[r2SCAN] reduced-density amorphous InGaZnO4 (ρ = 5.24 g cm⁻³), In atom (bonded to 6 O; 2.62 Å from the defect) at interstitial H (charge +1; as a hydroxyl; nearest metals In at 2.6 Å, In at 2.6 Å, In at 2.9 Å, Ga at 3.1 Å and In at 3.1 Å) (remark: such values missed their lab check, which had only other elements; a learned potential made the glass): quadrupole coupling C_Q of ¹¹⁵In = -103 MHz, field-gradient asymmetry η = 0.80